Compound & Case & Method & Length of the shortest oxygen–hafnium bond [Å] & Maximum bond distance r_max(O–Hf) [Å] & Surface–adsorbate O–Hf bond length [Å] \\
\hline
hydroxylated monoclinic HfO2(-111), with 2.3 terminal OH and 2.3 bridging OH per nm² & surface O atom (bonded to 3 Hf, and to Hf of the adsorbate; 1.1 Å below the adsorbate-free surface's top heavy atom) beside intact adsorbed Hf(NEtMe)4, coverage 0.76 per nm² & r²SCAN+rVV10 & 2.18 & 2.32 & 2.28 \\